DFT results

Hf2ON2 (space group P1) by DFT-HSE06 => calculated band gap 3.1 eV
Ag2Fe(BO3)2 (space group P-1) by DFT-HSE06 => calculated band gap 0.5 eV
Mn2O2Se (space group I4/mmm) by DFT-HSE06 => calculated band gap 0.0 eV
MnCr2Te4 (space group Fd-3m) by DFT-HSE06 => calculated band gap 0.2 eV